* hafnium(III) nitride (HfN) (space group Fm-3m, no. 225), antimony impurity atoms dissolved, chemical potentials bounded by the elemental phases or spontaneous vacancy formation, competing compounds not considered: optB86b-vdW on r2SCAN geometries (remark: the same calculation in r2SCAN missed its lab check) Q (V_Hf mechanism, equilibrium, Hf-rich, from the most stable site) 6.10 eV, equilibrium E<sub>a</sub> for N-vacancy-assisted diffusion from the ground-state site, Hf-rich 2.88 eV, equilibrium E<sub>a</sub> for Hf-vacancy-assisted diffusion from the ground-state site, N-rich 4.30 eV, Q (V_N mechanism, equilibrium, N-rich, from the most stable site) 7.71 eV
* hafnium diboride (HfB<sub>2</sub>) (space group P6/mmm, no. 191), potassium impurity atoms dissolved, chemical potentials bounded by the elemental phases or spontaneous vacancy formation, competing compounds not considered: RPBE on r2SCAN geometries (remark: the same calculation in r2SCAN missed its lab check; may not be converged with the cell's size; this route is in doubt) Q (V_Hf mechanism, equilibrium, Hf-rich, from the most stable site) 10.07 eV, equilibrium E<sub>a</sub> for Hf-vacancy-assisted diffusion from the ground-state site, B-rich 7.13 eV
* hafnium(IV) carbide (HfC) (space group Fm-3m, no. 225), titanium impurity atoms dissolved, chemical potentials bounded by the elemental phases or spontaneous vacancy formation, competing compounds not considered: r²SCAN (remark: this method missed its lab check; this route is in doubt) Q (V_Hf mechanism, equilibrium, Hf-rich, from the most stable site) 13.38 eV, equilibrium E<sub>a</sub> for Hf-vacancy-assisted diffusion from the ground-state site, C-rich 11.93 eV